Compound  Symmetry  System  Functional  Remark  Result
Ti3Sn  Pm-3m  -  r2SCAN+SOC  doubtful  mean carrier speed at the Fermi energy 1.861 10⁵ m/s
cubic La₂AgHg  Fm3̄m  -  SG4  -  mean carrier speed at the Fermi energy 3.763 10⁵ m/s; G_VRH 13.96 GPa; E_Hill 38.73 GPa; elastic tensor component C11 64.20 GPa; elastic tensor component C12 53.64 GPa; elastic tensor component C44 26.12 GPa
CsCl-type yttrium antimonide  -  -  vdW-DF-cx  doubtful  mean carrier speed at the Fermi energy 3.306 10⁵ m/s
Sr3Tl  P4/mmm  -  vdW-DF3-opt2  -  mean carrier speed at the Fermi energy 3.136 10⁵ m/s
hexagonal indium bismuthide  P6̄m2  -2% strain applied along the [0001] axis  WC  -  mean carrier speed at the Fermi energy 9.504 10⁵ m/s
VZrInAl  P4mm  -  MVS  doubtful  mean carrier speed at the Fermi energy 3.222 10⁵ m/s
1T-palladium ditelluride  -  shear strain of +0.75% between the [0001] and [11̄00] directions  r2SCAN+SOC  doubtful  mean carrier speed at the Fermi energy 5.919 10⁵ m/s
tetragonal Fe₃Ir  P4/mmm  (001)-plane biaxial strain: +3.6%, cell clamped out of plane  TM  doubtful  mean carrier speed at the Fermi energy 3.639 10⁵ m/s
orthorhombic InAlPSb  Pmmm  -  mBEEF  doubtful  mean carrier speed at the Fermi energy 8.893 10⁵ m/s
tetragonal Hf₂Sn  I4/mmm  +3% biaxial strain parallel to (001)  LDA  -  mean carrier speed at the Fermi energy 3.168 10⁵ m/s
L21 TiFe₂Ga  -  +1.5% biaxial strain parallel to (001)  r²SCAN  doubtful  mean carrier speed at the Fermi energy 2.349 10⁵ m/s; spin polarisation near the Fermi level -49.06 %; maximum site-projected spin moment 2.530 μB; E_strain -6.785 meV per atom; average in-plane stress (tensile positive) 2.059 GPa
trigonal AgAuNiSn  P3m1  at 10 GPa  r²SCAN  doubtful  mean carrier speed at the Fermi energy 6.427 10⁵ m/s
trigonal RuIr  P3̄m1  -3% biaxial strain parallel to (0001)  r²SCAN  -  mean carrier speed at the Fermi energy 5.590 10⁵ m/s; E_strain 61.42 meV per atom; average in-plane stress (tensile positive) -25.49 GPa
hexagonal hafnium nitride  P6₃/mmc  -2.25% strain applied along the [0001] axis  r2SCAN+rVV10  doubtful  mean carrier speed at the Fermi energy 5.238 10⁵ m/s
hexagonal arsenic monosulfide  P6₃/mmc  at 4.5 GPa  LDA  doubtful  mean carrier speed at the Fermi energy 9.288 10⁵ m/s
orthorhombic In₂CuSb  Amm2  -  PBEsol  -  mean carrier speed at the Fermi energy 7.040 10⁵ m/s
hcp hafnium  -  -  r²SCAN  doubtful  mean carrier speed at the Fermi energy 4.286 10⁵ m/s
MgSc2Fe  P4/mmm  +1% biaxial strain in the (001) plane  TM  doubtful  mean carrier speed at the Fermi energy 3.172 10⁵ m/s
tetragonal AgCu  P4/mmm  -  MN12-SX  doubtful  mean carrier speed at the Fermi energy 14.94 10⁵ m/s
NiAs-type ScTe  P63/mmc  +0.75% shear strain between [1-100] and [11-20]  PBEsol  doubtful  mean carrier speed at the Fermi energy 3.150 10⁵ m/s
orthorhombic ZrZnPbAl  Pmmm  -0.8% biaxial strain parallel to (001)  LDA (VWN)  doubtful  mean carrier speed at the Fermi energy 5.738 10⁵ m/s
L12 TiRh₃  -  +3.6% biaxial strain parallel to (110)  SCAN  -  mean carrier speed at the Fermi energy 3.879 10⁵ m/s
monoclinic Si₂BGe  C2/m  lattice fixed to that of Si₂CGe  r²SCAN  -  mean carrier speed at the Fermi energy 8.562 10⁵ m/s
CoAg2Cu  P4/mmm  -  rSCAN  doubtful  mean carrier speed at the Fermi energy 5.069 10⁵ m/s; spin polarisation near the Fermi level -39.17 %